Q: What does DFT-r2SCAN give for NdCoGe in P4/nmm (remark: 4f moments left out)?
A: The magnetic moment is 0.00 μB/atom.

Q: What does DFT-r2SCAN give for InRhTiO₅ in R3m (remark: the magnetic order is undecided)?
A: The magnetic moment is 0.04 μB/atom.

Task: estimate the DFT-r2SCAN result for FeTaO₄ in Cm.
Answer: magnetic moment 0.00 μB/atom

Q: What does r²SCAN+U give for V₅MoO₁₂ in I4₁md?
A: The magnetic moment is 0.39 μB/atom.

Q: What does DFT-r2SCAN give for Zr₂WN₄ in C2/m?
A: The magnetic moment is 0.00 μB/atom.

Q: What does r²SCAN+U give for BaNiInO4 in P-1?
A: The magnetic moment is 0.00 μB/atom.

Q: What does r²SCAN+rVV10 give for TiMo₆Te₆ in C2/m?
A: The magnetic moment is 0.00 μB/atom.

Q: What does DFT-r2SCAN give for La₁₂Co₆Sn in Im3̄ (remark: the magnetic order is undecided)?
A: The magnetic moment is 0.03 μB/atom.

Task: estimate the DFT-r2SCAN result for Na₂MgMn₂P₂H₂ in Cmce.
Answer: magnetic moment 0.00 μB/atom

Task: estimate the DFT-r2SCAN result for SrRuO₅ in Cc (remark: the magnetic order is undecided).
Answer: magnetic moment 0.00 μB/atom

Task: estimate the DFT-r2SCAN result for Yb₂MoN₄ in I4/mmm.
Answer: magnetic moment 0.00 μB/atom

Task: estimate the r²SCAN+rVV10 result for HgBeO₂ in P4₂/mmc.
Answer: magnetic moment 0.00 μB/atom